First-principles data

We ran DFT (PBE) on C2Si (space group P3m1) (-3.6% biaxial strain in the (0001) plane, other dimensions held) and found that its avg. NN distance rNN is 1.690 Å, its smallest first-neighbour distance of silicon is 1.783 Å and its maximum distance from Si to its first-shell neighbors is 1.882 Å.

We ran PBE+D3(BJ) on Ag2ZnIn2S5 (space group P3m1) (+4.5% biaxial strain in the (0001) plane, other dimensions held) and found that its avg. NN distance rNN is 2.456 Å, its smallest first-neighbour distance of silver is 2.418 Å and its maximum distance from Ag to its first-shell neighbors is 2.727 Å.